| formula | symmetry | system | functional | remark | result | observed |
|---|---|---|---|---|---|---|
| (11-20)-oriented hcp Au surface | P63/mmc | 8.6 Å film | r2SCAN | doubtful: the k-mesh, or the interpolation on it, may be too coarse | WF 4.98 eV | Au (phase not stated): work function = 5.1 eV (clean surface in vacuum) |
| Sn2GeSi3N8 | R3m | Bi on the Sn site (4-fold site), 1 in 4 | r²SCAN+rVV10 | doubtful: it includes the strain energy of another functional's geometry | energy of substitution 3.29 eV | - |
| KIrS2 | R-3m | - | SCAN0 | - | calculated largest E_g near the Fermi energy 3.327 eV; calculated HOMO-LUMO energy gap ΔE_HL 3.327 eV | - |
| BaNbP2O8 | C2/m | neutral O interstitial, 36-atom cell, from the pure elements | HSE06 | doubtful: it includes the strain energy of another functional's geometry | E_form -2.86 eV | - |
| (100)-oriented Ga5P2As2Sb surface | C2 | 17.9 Å film | HISS | doubtful: it includes the strain energy of another functional's geometry | surface energy per unit area 1.21 J/m2 | - |
| Fe3Ni4Al | C2/m | Ge on the Al site, 1 in 4 | r2SCAN | - | average DOS within approximately ±0.4 eV of the Fermi level 0.604 states/eV per atom; spin polarisation in the vicinity of the Fermi level -48.28 %; net spin magnetisation per cell 44.19 μ_B; largest single-site spin moment (m_max) 3.036 μ_B | - |
| Co3N | P6322 | Se on the N site, 1 in 6 | PBEsol | - | average DOS within approximately ±0.4 eV of the Fermi level 1.275 states/eV per atom; spin polarisation in the vicinity of the Fermi level -47.59 %; net spin magnetisation per cell 15.85 μ_B; largest single-site spin moment (m_max) 0.943 μ_B | - |
| (110)-oriented NiSbO2 surface | C2221 | 8.8 Å film | TM | - | average DOS within approximately ±0.2 eV of the Fermi level 0.146 states/eV per atom; spin polarisation in the vicinity of the Fermi level -72.71 %; largest single-site spin moment (m_max) 0.946 μ_B | - |
| ordered InAs0.5Sb0.5 | C2/m | - | MS-PBEl | doubtful: it includes the strain energy of another functional's geometry | enthalpy of formation -0.01 eV atom⁻¹ | - |
| POF | P21 | As on the P site, 1 in 12 | Hartree-Fock | - | calculated largest E_g near the Fermi energy 12.49 eV; calculated HOMO-LUMO energy gap ΔE_HL 12.49 eV | - |
| (11-20)-oriented Ru3PtAl4 surface | R-3m | 6.3 Å film | PBEsol+DMFT | - | maximum PM-phase persistent d-shell moment 0.192 μ_B; largest instantaneous d-electron local moment 1.435 μ_B; quasiparticle mass renormalization 1.187 | - |
| Pd3ZnO6 | Cmmm | neutral native Zn interstitial, 40-atom cell, from the pure elements | r2SCAN | - | E_form 1.10 eV | - |
| Lu2Ir2O7 | Fd-3m | neutral Lu-on-Ir antisite, 44-atom cell, from the pure elements | MACE-MPA-0 (machine-learned potential) | - | E_form -7.07 eV | - |
| (11-20)-oriented SrRhAs surface | P63/mmc | 4.2 Å film | TM | doubtful: it includes the strain energy of another functional's geometry | surface energy per unit area 1.12 J/m2 | - |
| ZrSn4Se10 | P-3m1 | neutral Sn vacancy (site 2 of 2), 45-atom cell | r²SCAN+D3(BJ) | doubtful: the cell's symmetry or starting geometry may have kept it from a lower structure | calculated HOMO-LUMO energy gap ΔE_HL 0.000 eV | - |
| MoPAs | C2/m | neutral Mo-on-As antisite, 36-atom cell, from the pure elements | PBEsol | - | E_form 2.42 eV | - |